Simulation summary

GGA-PBEsol run on Br3 Cs1 K2 in Immm (remark: doubtful) finished: hole mass (harmonic mean over directions) = 1.323 m_e